First-principles data

ωB97M-V//PBE0-D3(BJ) run on gaseous Mn(tfac)2, tfac: trifluoroacetylacetonato finished: energy of the quartet relative to the sextet = 101.8 kJ/mol
r2SCAN-D4//PBE0-D3(BJ) run on gaseous Mn(dmamp)2, dmamp: 1-dimethylamino-2-methyl-2-propoxo finished: energy of the quartet relative to the sextet = 33.9 kJ/mol
PBE0-D3(BJ) run on gaseous Fe(OAc)3 finished: energy of the quartet relative to the sextet = 84.8 kJ/mol, energy of the doublet relative to the sextet = 84.8 kJ/mol